SrCo3Ga2 (space group P6/mmm), on the lattice of SrIr3Ga2 | AM05 | calculated band gap: 0.0 eV
BeHgS2 (space group Cm), +0.75% biaxial strain in the (001) plane | M06-2X | calculated band gap: 4.6 eV
Na2In3Br2Cl3 (space group Cm) | DFT (r2SCAN) | calculated band gap: 2.4 eV
ZnSnN2 (space group R3m) | hybrid DFT (HSE06) | calculated band gap: 0.0 eV